DFT results

P63cm GdInO3 (11-20)/I-42d CuGaSe2 (101) heterointerface; r2SCAN+rVV10 with HSE06 band edges (remark: 4f levels left out); valence offset (film less substrate) -1.86 eV; conduction offset (film less substrate) 0.314 eV